DFT results

Formula & Space group & Case & Functional & Result \\
\hline
MoV₄ & R3̄m, No. 166 & (0001) face, 13.0 Å film & r2SCAN+SOC & density of states N(E) averaged over approximately EF ± 0.2 eV 1.498 states/eV per atom \\
TaTi3Mn8Al4 & Pm-3m & - & SevenNet-0 (machine-learned potential) & bulk elastic modulus 196 GPa \\
HfZr4CN4 & Imm2 & - & DFT (PBEsol) & bulk elastic modulus 265 GPa \\
Ir₂Sc₄Si & - & (0001)-oriented film, about 15 Å thick (on the ordered crystal's own axes), with Y for the outermost Sc & DFT (PBEsol) & work function Φ 2.41 eV \\
FeVTi₂ & P4/mmm, No. 123 & (110) face, 8.3 Å film & DFT (PBEsol) & density of states N(E) averaged over approximately EF ± 0.2 eV 1.116 states/eV per atom \\
La₄Ge₂As & I4̄2d, No. 122 & Si dopant on an As site, 1 in 4 & DFT (r2SCAN) & energy of substitution 1.80 eV \\
Ga₅AgMg₄ & P4/mmm, No. 123 & (110) face, 8.4 Å film & vdW-DF2 & density of states N(E) averaged over approximately EF ± 0.2 eV 0.429 states/eV per atom \\
LuCsTe₂ & P6₃/mmc, No. 194 & (112̄0) face, 11.0 Å film & hybrid DFT (HSE06) & EA 2.19 eV \\